Simulation summary

With DFT (PBEsol), we obtain for a neutral tantalum monovacancy in potassium tantalum niobium oxide K₂TaNbO₆ [Fm3̄m] (40-atom supercell) (remark: doubtful: the moment doesn't fit the electron count, so bands are partly filled on this k-mesh) a total magnetization of the cell of 4.622 μ_B and a largest atomic spin magnetic moment of 0.493 μ_B.
Calculations on the (100) surface plane of tantalum niobium sulfide TaNb₃S₈ [Cmmm] (t_film = 8.5 Å) with r2SCAN meta-GGA yield a vacuum work function of 5.26 eV.
Calculations on Be4TeSe3 [P-43m] with GLLB-SC yield a m_h* (harmonic average over directions) of 0.355 m_0.
Calculations on the indium manganese iron oxide In₂MnFeO₆ [P6̄m2] with DFT (PBE) (remark: not the ground state) yield a heat of formation of -1.48 eV atom⁻¹.
With HSE06@PBE, we obtain for indium at the gallium position (site 1 of 3) in gallium yttrium nitride Ga₃YN₄ [P3m1] (on 1 of 12 sublattice sites) a computed largest E_g near the Fermi energy of 2.560 eV and a computed energy gap between occupied and unoccupied states of 2.560 eV.
With HSEsol, we obtain for hafnium titanate(010) [P2₁2₁2] (t_film = 5.1 Å) a computed direct band gap of 4.586 eV.
With DFT (PBEsol), we obtain for a sheet of Cd2PbBr6 an in-plane ⟨Y_2D⟩ of 20.88 N/m.
Calculations on a neutral arsenic antisite on the nitrogen site (site 3 of 4) in Ga₅AlN₄As₂ [P3m1] (36-atom supercell) with r2SCAN meta-GGA yield an average displacement of first-nearest-neighbor atoms away from the defect site of 0.322 Å and a displacement d_max of the most displaced host atom of 0.350 Å.
With r2SCAN+D3(BJ), we obtain for a freestanding sheet of tungsten molybdenum selenide WMoSe₄ [C2/m] (layer count 1) an ionisation energy of 5.43 eV.
With r2SCAN meta-GGA, we obtain for a neutral oxygen monovacancy in rubidium lutetium oxide RbLuO₂ [R3̄m] (28-atom supercell) an average displacement of first-nearest-neighbor atoms away from the defect site of 0.051 Å and a displacement d_max of the most displaced host atom of 0.065 Å.
With DFT (PBE), we obtain for ScInAl2O6 [R3] (remark: doubtful) a m_h* (harmonic average over directions) of 4.935 m_0.
With DFT-LDA, we obtain for Te substituting for Se in zinc-blende CdSe [F-43m] (1 in 16) an energy of substitution of 0.43 eV.
With DFT (PBE), we obtain for intermetallic TlIn(101̄0) [R3̄m] (t_film = 4.0 Å) a vacuum work function of 3.75 eV.
Calculations on intermetallic Ag₂NiSn(100) [Pmn2₁] (t_film = 4.6 Å) with DFT (PBEsol) yield a density of states within about 0.2 eV of the Fermi energy of 0.581 states/eV per atom.
With DFT (PBE), we obtain for GeSiO₄(110) [C222₁] (t_film = 15.2 Å) a mean NN distance of 1.664 Å, a z_max − z_min of the slab's atomic positions of 14.07 Å and a shortest nearest-neighbor distance of 1.621 Å.
With DFT (PBEsol), we obtain for manganous sulfide [Fm3̄m] a magnetic moment per atom of 1.91 μB per atom.
Calculations on a freestanding sheet of 3R-zinc thioindate (layer count 1) with DFT-LDA yield a heat of formation of -0.61 eV atom⁻¹.
With HSE06 hybrid DFT, we obtain for chlorine at the oxygen position (next to 1 Hf and 1 Ti) in lead hafnium titanium oxide Pb₂HfTiO₆ [Pmm2] (16.7% Cl substitution) (remark: doubtful) a total magnetization of the cell of 1 μ_B and a largest atomic spin magnetic moment of 0.866 μ_B.
With r2SCAN meta-GGA, we obtain for Al6PAs5 [Pm] a unit-cell parameter a of 6.912 Å, a cell parameter along the b axis of 3.990 Å and a cell parameter along the c axis of 9.767 Å.
With PET-OMat-S+D3(BJ) (machine-learned potential), we obtain for Al₃GaTe₂Se₂ [P3m1] a heat of formation of -0.45 eV atom⁻¹.
With DFT-LDA, we obtain for a sheet of InGaS2 [R3m] (2 layers) (remark: doubtful) a CBM depth below vacuum of 5.17 eV.
Calculations on indium(II) telluride(001) [Fm3̄m] (t_film = 9.4 Å) with DFT (PBE) yield a vacuum work function of 4.52 eV.
When CdTe (zinc blende, F-43m) is measured, the electron affinity is 4.3 eV. Calculations on the (10-10) surface of wurtzite CdTe [P63mc] (4.0 Å film) with HSE06@PBE yield a CBM depth below vacuum of 3.46 eV.
Calculations on a freestanding sheet of epsilon-molybdic anhydride (layer count 1) with rev-vdW-DF2 yield an electron effective mass m* of 0.60 m_0.
Calculations on Ga substituting for Si (site 1 of 4) in Ti3IrSi4 [Pm] (12.5% Ga) with r2SCAN meta-GGA yield a unit-cell parameter a of 4.909 Å, a cell parameter along the b axis of 3.812 Å, a cell parameter along the c axis of 6.202 Å, a mean dopant–neighbour distance over the 9 closest atoms of 2.635 Å and a change in cell volume per atom of 0.932 %.
Calculations on a (100)-cut slab of magnesium zinc oxide Mg₅ZnO₆ (film thickness ~13 Å) with HSE06@PBE yield a CBM depth below vacuum of 1.56 eV.
Calculations on a neutral Se vacancy in 1T-TiSe2 [P-3m1] (27-atom cell, Ti-rich) with PET-OMat-S (machine-learned potential) (remark: doubtful: it includes the strain energy of another functional's geometry) yield a formation energy of 0.05 eV.
With DFT-LDA, we obtain for the (100) surface of HfCoNiSi2 [I-4m2] (3.7 Å film) a vacuum work function of 4.43 eV.
Calculations on a neutral Br vacancy in vacancy-ordered double perovskite Rb2TeBr6 [Fm-3m] (36-atom cell, from the pure elements) with PBE+D3(BJ) (remark: doubtful: it includes the strain energy of another functional's geometry) yield a formation energy of 2.00 eV.
With DFT (PBEsol), we obtain for AlIn₂GaTe₂Se₂ [C2] a mean nearest-neighbour (NN) distance of indium for a coordination number of 4 of 3.013 Å and a mean nearest-neighbour (NN) distance of aluminum for a coordination number of 4 of 3.004 Å.
Calculations on Si substituting for As (site 5 of 5) in Ba7Ga4As9 [Pmmn] (1 in 18) with DFT (PBEsol) (remark: doubtful) yield an energy of substitution of 1.83 eV.
Calculations on orthorhombic platinum monosilicide with r2SCAN+rVV10 yield a density of states within about 0.2 eV of the Fermi energy of 0.229 states/eV per atom.